First-principles data

formula & space group & theory & remark & energy of mixing from Rb3KH4 and Cs3KH4 in the Pm-3m structure [meV/atom] \\
\hline
Cs2RbKH4 & P4/mmm & r²SCAN & doubtful: the cell and its end members may not have kept one structure & 7.979 \\